DFT results

DFT (r2SCAN) predicts that Sr3Zn2Sn3 (Cmcm) has a d<sub>NN</sub>(Zn–Sn) of 2.80 Å, a d<sub>NN</sub>(Sr–Zn) of 3.35 Å and a d<sub>NN</sub>(Sr–Sn) of 3.36 Å.
r²SCAN+rVV10 predicts that S1 Te1 Th1 (Pnma) has an occupied Te 5p band center relative to the valence band maximum of -2.60 eV, an occupation n_3p per S atom of 4.5 and an occupied S 3p band center relative to the valence band maximum of -3.51 eV.
DFT (r2SCAN) predicts that ScZr2Fe (Imm2) has an occupation n_3d per Sc atom of 1.9, a mean energy of the filled scandium 3d states measured from the Fermi level of -1.43 eV, an occupation n_4d per Zr atom of 3.2, a mean energy of the filled zirconium 4d states measured from the Fermi level of -1.65 eV, an occupation n_3d per Fe atom of 6.9 and a mean energy of the filled iron 3d states measured from the Fermi level of -1.75 eV.
DFT (r2SCAN) predicts that Mg2 Ni2 Y1 (I4/mmm) has a L* (CIELAB colour) of 82, a colour parameter a* of 2, a color parameter b* of -1 and a chroma in the CIE L*a*b* colour space of 2.
DFT (r2SCAN) predicts that Hf5TiC5 (C2/m) has an interband imaginary permittivity ε″ at 0.5 eV of 32, an interband imaginary permittivity ε″ at 0.75 eV of 19, an interband imaginary permittivity ε″ at 1 eV of 17, an interband imaginary permittivity ε″ at 1.25 eV of 19, an interband imaginary permittivity ε″ at 1.5 eV of 20 and an interband imaginary permittivity ε″ at 2 eV of 21.
r²SCAN+rVV10 predicts that C<sub>12</sub>H<sub>21</sub>NO (P-1) has a calculated energy band gap of 5.56 eV.
r²SCAN+U gives Al2 Ge1 Ni1 O6 (R3) an avg. Bader charge (Ni) of 1.33 e, an avg. Bader charge (Al) of 2.59 e, an avg. Bader charge (Ge) of 2.52 e and an avg. Bader charge (O) of -1.51 e.
DFT (r2SCAN) gives Fe2Rh3Pt2 (Cmmm) a reflectance at a wavelength of 450 nm of 72 %, a reflectance at a wavelength of 550 nm of 71 %, a reflectance at a wavelength of 633 nm of 73 % and a reflectance at a wavelength of 650 nm of 73 %.
r²SCAN+U gives Cr2 Fe1 O24 P6 Ti3 (P1) an avg. Bader charge (Fe) of 1.60 e, an avg. Bader charge (Cr) of 1.60 e, an avg. Bader charge (Ti) of 2.48 e, an avg. Bader charge (P) of 3.90 e and an avg. Bader charge (O) of -1.48 e.
r²SCAN+rVV10 predicts that Cl5 Cu1 Rb2 Sr1 (Cmc2<sub>1</sub>) has an a-axis hole mass m<sub>h</sub>,a of 2.0 m_e and a hole eff. mass (c direction) of 5.1 m_e.
DFT (r2SCAN) gives Au8ZnAl2 (C2/m) a reflectance at a wavelength of 450 nm of 72 %, a reflectance at a wavelength of 550 nm of 73 %, a reflectance at a wavelength of 633 nm of 74 % and a reflectance at a wavelength of 650 nm of 74 %.
DFT (r2SCAN) gives Pt5 Rh1 Ti2 (Pbam) a d<sub>NN</sub>(Ti–Pt) of 2.71 Å, a d<sub>NN</sub>(Ti–Rh) of 2.71 Å and a shortest Pt–Pt bond length of 2.75 Å.
DFT (r2SCAN) predicts that Ge1 Mg2 Pt1 Sr1 (I4mm) has an avg. Bader charge (Sr) of 1.40 e, an avg. Bader charge (Mg) of 1.49 e, an avg. Bader charge (Pt) of -2.47 e and an avg. Bader charge (Ge) of -1.93 e.
DFT (r2SCAN) gives Ir2ZnGa (P4/mmm) (remark: metallic, and in good metals electrons carry most of the heat) an electron thermal conductivity k<sub>e</sub> at 300 K (WF law) of 240 W/m·K, a Pugh's ratio B/G of 2.25, a longitudinal wave velocity of 4.94 km s⁻¹, a v<sub>t</sub> of 2.61 km s⁻¹, an average elastic wave velocity v<sub>m</sub> of 2.92 km s⁻¹, a Debye temp. of 363 K and a κ<sub>L</sub>,min of 0.99 W/m·K.
DFT (r2SCAN) gives LaIrSnH2 (P63/mmc) a volume magnetization μ<sub>0M</sub> of 0.042 T and a spin polarization of the density of states at the Fermi level of 8 %.
r²SCAN+U predicts that Fe5 O8 Zn1 (I-4m2) has a Pugh's ratio B/G of 2.64, a longitudinal wave velocity of 7.27 km s⁻¹, a v<sub>t</sub> of 3.65 km s⁻¹, an average elastic wave velocity v<sub>m</sub> of 4.09 km s⁻¹, a Debye temp. of 550 K and a κ<sub>L</sub>,min of 1.7 W/m·K.
r²SCAN+U gives In2 O7 V2 (Fd-3m) a shear modulus of 65.7 GPa, a Young's modulus of 179 GPa, a Poisson's ratio of 0.36, a mass per unit volume of 6.18 g cm⁻³, a bulk modulus −V(∂P/∂V) of 216 GPa and a universal anisotropic index of 1.3.
r²SCAN+rVV10 predicts that Sr5Te4S (I4/mmm) has an average electron effective mass of 0.38 m_e.
DFT (r2SCAN) gives Al1 Cu1 Nb1 Zn1 (Pmmm) an occupation n_4d per Nb atom of 4.9, a mean energy of the filled niobium 4d states measured from the Fermi level of -1.96 eV, an occupation n_3d per Cu atom of 9.7, a mean energy of the filled copper 3d states measured from the Fermi level of -2.98 eV, an occupation n_3d per Zn atom of 9.9 and a mean energy of the filled zinc 3d states measured from the Fermi level of -7.23 eV.
DFT (r2SCAN) gives Cu2CdSnSe2S2 (Fmm2) an avg. Bader charge (Cu) of 0.48 e, an avg. Bader charge (Cd) of 0.86 e, an avg. Bader charge (Sn) of 1.36 e, an avg. Bader charge (Se) of -0.72 e and an avg. Bader charge (S) of -0.87 e.
hybrid DFT (HSE06) gives CsHgAl2I8 (P-3) a calculated energy band gap of 0.70 eV.
DFT (r2SCAN) gives Cu1 Ho1 Pb1 Se3 (Pnma) an average QTAIM atomic volume of Pb of 24.8 Å³, an average QTAIM atomic volume of Ho of 15.7 Å³, an average QTAIM atomic volume of Cu of 14.1 Å³ and an average QTAIM atomic volume of Se of 30.0 Å³.
r²SCAN+U predicts that Cr1 Li3 O4 (Pc) has an energy above the convex hull of 0.0 meV/atom and a mass per unit volume of 2.73 g cm⁻³.
DFT (r2SCAN) predicts that B2 Fe2 Ta1 (I4/mmm) has a tantalum electric field gradient (V<sub>zz</sub>) of -11.2 ×10²¹ V/m², an electric field gradient asymmetry η at the tantalum nucleus of 0.00, a magnitude of the Ta quadrupole coupling constant of 860 MHz, a highest ν<sub>NQR</sub>(Ta) of 184 MHz, an iron electric field gradient (V<sub>zz</sub>) of 0.84 ×10²¹ V/m² and an electric field gradient asymmetry η at the iron nucleus of 0.00.